perovskite BaTiO3 with 1 Y substituting for Ti and 1 H interstitial per 8 formula units, lowest-energy configuration found, zero stress, space group P1, pseudocubic axes with a ≤ b ≤ c by GGA-PBEsol (remark: not checked against measurements; the cell is polar, so this may be a frozen ferroelectric's response; includes local shifts around the defects) → point-charge polarization with formal ionic charges 23.9 μC/cm²